DFT results

| formula | space group | system | theory | result |
|---|---|---|---|---|
| W2Si3As3Se4 | No. 174 | temperature: 300 | Boltzmann equation in r²SCAN+D4 | κl,avg (300 K, phonon BTE, r2SCAN) 46.66 W/mK; mean fractional phonon linewidth ⟨Γ/ω⟩ at T = 300 K from vdW-corrected r²SCAN 0.2 %; r2SCAN BTE coherent share of κ_lat at 300 K 0.86 % |
| WMoS4 | No. 166 | temperature: 300 | Boltzmann equation in r²SCAN+rVV10 | κl,avg (300 K, phonon BTE, r2SCAN) 101.23 W/mK; mean fractional phonon linewidth ⟨Γ/ω⟩ at T = 300 K from vdW-corrected r²SCAN 0.2 %; r2SCAN BTE coherent share of κ_lat at 300 K 0.08 % |
| ZnGeN2 | No. 26 | temperature: 300, grain: 20 | Boltzmann equation in r²SCAN | κl,avg (300 K, phonon BTE, r2SCAN) 72.29 W/mK; minimum principal component of κph(300 K) from the BTE at the r²SCAN level 59.83 W/mK; κL,max/κL,min at 300 K (r2SCAN, BTE) 1.41; average phonon broadening relative to mode frequency at 300 K from the BTE with the r2SCAN functional 0.60 %; r2SCAN BTE coherent share of κ_lat at 300 K 0.00 %; average lattice thermal conductivity at 300 K for a grain size of 20 nm (r2SCAN) 9.4 W/mK |
| MgPtO3 | No. 148 | temperature: 300 | Boltzmann equation in r²SCAN | κl,avg (300 K, phonon BTE, r2SCAN) 21.09 W/mK; minimum principal component of κph(300 K) from the BTE at the r²SCAN level 13.73 W/mK; κL,max/κL,min at 300 K (r2SCAN, BTE) 1.80; average phonon broadening relative to mode frequency at 300 K from the BTE with the r2SCAN functional 0.83 %; r2SCAN BTE coherent share of κ_lat at 300 K 0.98 % |
| Au2SbAsTe2 | Cc | temperature: 300 | Boltzmann equation in r²SCAN+rVV10 | κl,avg (300 K, phonon BTE, r2SCAN) 2.69 W/mK; minimum principal component of κph(300 K) from the BTE at the r²SCAN level 1.48 W/mK; κL,max/κL,min at 300 K (r2SCAN, BTE) 2.41; average phonon broadening relative to mode frequency at 300 K from the BTE with the r2SCAN functional 1.09 %; r2SCAN BTE coherent share of κ_lat at 300 K 2.06 % |
| WO3 | No. 39 | temperature: 300 | Boltzmann equation in r²SCAN | κl,avg (300 K, phonon BTE, r2SCAN) 4.78 W/mK; minimum over directions of the r2SCAN lattice thermal conductivity (LTC) at 300 K 3.22 W/mK; ratio of the largest to the smallest principal lattice thermal conductivity at 300 K calculated with r2SCAN 2.3; r2SCAN average phonon linewidth-to-frequency ratio at 300 K 1.8 %; r2SCAN BTE coherent share of κ_lat at 300 K 16.63 % |
| LaSbSiO6 | P312 | temperature: 300 | Boltzmann equation in r²SCAN | κl,avg (300 K, phonon BTE, r2SCAN) 8.94 W/mK; minimum over directions of the r2SCAN lattice thermal conductivity (LTC) at 300 K 7.60 W/mK; κL,max/κL,min at 300 K (r2SCAN, BTE) 1.27; average phonon broadening relative to mode frequency at 300 K from the BTE with the r2SCAN functional 1.14 %; r2SCAN BTE coherent share of κ_lat at 300 K 2.18 % |
| La2Si2As2P3H | P21 | temperature: 300 | Boltzmann equation in r²SCAN | κl,avg (300 K, phonon BTE, r2SCAN) 5.10 W/mK; minimum principal component of κph(300 K) from the BTE at the r²SCAN level 2.31 W/mK; κL,max/κL,min at 300 K (r2SCAN, BTE) 3.33; average phonon broadening relative to mode frequency at 300 K from the BTE with the r2SCAN functional 0.92 %; r2SCAN BTE coherent share of κ_lat at 300 K 3.70 % |
| Tl2In4Ga4Te19 | P-4 | temperature: 300 | Boltzmann equation in r²SCAN | κl,avg (300 K, phonon BTE, r2SCAN) 0.42 W/mK; average phonon broadening relative to mode frequency at 300 K from the BTE with the r2SCAN functional 4.23 %; r2SCAN BTE coherent share of κ_lat at 300 K 26.26 % |
| Sr3GeO5 | No. 130 | temperature: 300 | Boltzmann equation in r²SCAN | κl,avg (300 K, phonon BTE, r2SCAN) 2.36 W/mK; minimum principal component of κph(300 K) from the BTE at the r²SCAN level 2.16 W/mK; κL,max/κL,min at 300 K (r2SCAN, BTE) 1.14; r2SCAN average phonon linewidth-to-frequency ratio at 300 K 3.6 %; relative coherence contribution to the lattice thermal conductivity at 300 K (r2SCAN) 26 % |
| Rb5SnP3 | No. 14 | temperature: 300 | Boltzmann equation in r²SCAN+rVV10 | κl,avg (300 K, phonon BTE, r2SCAN) 0.36 W/mK; minimum principal component of κph(300 K) from the BTE at the r²SCAN level 0.32 W/mK; κL,max/κL,min at 300 K (r2SCAN, BTE) 1.20; mean fractional phonon linewidth ⟨Γ/ω⟩ at T = 300 K from vdW-corrected r²SCAN 4.7 %; relative coherence contribution to the lattice thermal conductivity at 300 K (dispersion-corrected r2SCAN) 49 % |
| CaSnN2 | No. 227 | temperature: 300 | Boltzmann equation in r²SCAN | κl,avg (300 K, phonon BTE, r2SCAN) 12.98 W/mK; minimum principal component of κph(300 K) from the BTE at the r²SCAN level 12.98 W/mK; κL,max/κL,min at 300 K (r2SCAN, BTE) 1.00; average phonon broadening relative to mode frequency at 300 K from the BTE with the r2SCAN functional 1.69 %; r2SCAN BTE coherent share of κ_lat at 300 K 3.89 % |
| LaRh3O6 | No. 12 | temperature: 300 | Boltzmann equation in r²SCAN | κl,avg (300 K, phonon BTE, r2SCAN) 20.69 W/mK; minimum over directions of the r2SCAN lattice thermal conductivity (LTC) at 300 K 6.84 W/mK; ratio of the largest to the smallest principal lattice thermal conductivity at 300 K calculated with r2SCAN 4.7; r2SCAN average phonon linewidth-to-frequency ratio at 300 K 0.7 %; r2SCAN BTE coherent share of κ_lat at 300 K 1.53 % |
| CaPt3O6 | No. 65 | temperature: 300, grain: 1000 | Boltzmann equation in r²SCAN | κl,avg (300 K, phonon BTE, r2SCAN) 42.59 W/mK; minimum principal component of κph(300 K) from the BTE at the r²SCAN level 35.34 W/mK; κL,max/κL,min at 300 K (r2SCAN, BTE) 1.42; average phonon broadening relative to mode frequency at 300 K from the BTE with the r2SCAN functional 0.59 %; r2SCAN BTE coherent share of κ_lat at 300 K 0.38 %; r2SCAN-BTE mean phonon thermal conductivity κph at 300 K with 1000 nm grains 33.29 W/mK |
| Co4Sn3Ge3Te6 | No. 148 | temperature: 300 | Boltzmann equation in r²SCAN | κl,avg (300 K, phonon BTE, r2SCAN) 3.40 W/mK; minimum principal component of κph(300 K) from the BTE at the r²SCAN level 3.24 W/mK; κL,max/κL,min at 300 K (r2SCAN, BTE) 1.15; average phonon broadening relative to mode frequency at 300 K from the BTE with the r2SCAN functional 0.72 %; r2SCAN BTE coherent share of κ_lat at 300 K 5.24 % |
| ZnPbP8 | No. 129 | temperature: 300 | Boltzmann equation in r²SCAN | κl,avg (300 K, phonon BTE, r2SCAN) 3.92 W/mK; minimum principal component of κph(300 K) from the BTE at the r²SCAN level 2.23 W/mK; κL,max/κL,min at 300 K (r2SCAN, BTE) 2.14; average phonon broadening relative to mode frequency at 300 K from the BTE with the r2SCAN functional 1.15 %; r2SCAN BTE coherent share of κ_lat at 300 K 3.51 % |